GGA-PBEsol gives Au2InPd [P3m1] a bulk elastic modulus of 135 GPa.
GGA-PBE predicts that ordered AlSb0.75P0.25 [P-43m] has a bulk elastic modulus of 56 GPa.
GGA-PBE predicts that B1 CsF has a bulk elastic modulus of 21 GPa. When CsF (Fm-3m) is measured, the bulk modulus is 23.5 GPa (rock-salt).
GGA-PBEsol gives ordered Mg0.5Zn0.5Se [P3m1] a bulk elastic modulus of 55 GPa.
MACE-MPA-0 (machine-learned potential) predicts that Al5CuMoW [P4/mmm] has a bulk elastic modulus of 172 GPa.
GGA-PBEsol predicts that ferroelectric LiNbO3 [R3c] (at 8 GPa) has a bulk elastic modulus of 151 GPa. As measured, LiNbO3 (R3c) at ambient pressure has a bulk modulus of 112 GPa.
GGA-PBEsol gives Ti3CdC [Pm-3m] a bulk elastic modulus of 158 GPa.
PET-MAD-S 1.6 (machine-learned potential) gives ordered MoSb0.5P0.5 [P-6m2] a bulk elastic modulus of 168 GPa.